Calculated properties

aminated m-HfO2(001) with 3.8 bridging NH2/nm² and 3.8 bridging OH/nm², surface Hf atom (bonded to 6 O; 1.7 Å below the adsorbate-free surface's top heavy atom) beside intact adsorbed Cl2, surface coverage 0.95 nm⁻² / PBEsol ΔSCF on r2SCAN+rVV10 geometries (remark: its lab check passed, but had no case like this; the surface is metastable, as it has a lower form; its calibration, in a metal, may not carry over; at best metastable, as a reacted form is lower; a bond of the surface opens; less sure for a transition metal in a compound) / core-level Hf 4f7/2 binding energy (from the vacuum level of the adsorbate-free surface, calibrated to one measured line) 20.50 eV